First-principles data

1. PdCo (001) surface in Cmcm: r2SCAN electron work function 4.7 eV